First-principles data

Task: estimate the GGA-PBEsol result for AlFe<sub>3</sub>H in Pm-3m.
Answer: density of states within about 0.2 eV of the Fermi level 0.717 states/eV per atom, spin polarisation near the Fermi level -83.57 %, shear modulus (Hill average) 70.39 GPa, Young's modulus (Hill average) 189.1 GPa, elastic constant C11 253.7 GPa and elastic constant C12 174.7 GPa

Q: What does PBEsol+D3(BJ) give for GaAlAg<sub>2</sub>S<sub>4</sub> in I-4?
A: The energy of formation is -0.69 eV per atom.

Task: estimate the r2SCAN meta-GGA result for InAl<sub>5</sub>N<sub>6</sub> in P4/mmm.
Answer: lattice constant a 2.961 Å, lattice constant c 12.52 Å, density 5.052 g/cm³ and mean distance to the nearest neighbour 1.988 Å

Q: What does SCAN give for ordered W<sub>0.6</sub>Mo<sub>0.4</sub> in Fmmm (-1% isotropic strain within the (001) plane)?
A: The calculated band gap is 0.00 eV.